Calculated properties

PBE+D3(BJ) gives S substituting for Se in β-InSe (space group P63/mmc) (1 in 16) a lattice constant a of 4.008 angstrom, a c lattice constant of 16.79 angstrom, a ⟨d<sub>NN</sub>⟩ (dopant site, 3-fold coordination) of 2.551 angstrom and a ΔV<sub>atom</sub>/V<sub>atom</sub> of -0.650 %.
r2SCAN predicts that carbon replacing nitrogen (next to 2 Ge and 2 Hf) in Hf<sub>3</sub>Ge<sub>3</sub>N<sub>8</sub> (space group Imm2) (1 out of 16) has a lattice constant a of 5.984 angstrom, a unit-cell edge length b of 6.252 angstrom, a c lattice constant of 9.088 angstrom, a ⟨d<sub>NN</sub>⟩ (dopant site, 4-fold coordination) of 2.156 angstrom and a ΔV<sub>atom</sub>/V<sub>atom</sub> of 1.347 %.